Compound  Case  Method  Remark  ¹⁷O quadrupole coupling C_Q (eQV_zz/h) [MHz]  Asymmetry parameter η of the electric field gradient tensor
low-density non-crystalline InGaZnO₄ (mass density 5.53 g/cm³)  O atom (bonded to 2 Ga and 1 Zn at 1.86 to 1.96 Å), melt-quench model no. 6, without defects  r2SCAN meta-GGA  such values missed their lab check; a learned potential made the glass  6.18  0.61